First-principles data

Q: What does DFT-r2SCAN give for a neutral Ca vacancy in CaPd2GeSi in P4/nmm (30-atom cell)?
A: The DOS near E_F (about ±0.4 eV) is 0.466 states/eV per atom.

Task: estimate the DFT-HSE06 result for a neutral Sc-on-Ir antisite in Sc3Ir2In3 in P-62m (24-atom cell).
Answer: DOS near E_F (about ±0.4 eV) 0.454 states/eV per atom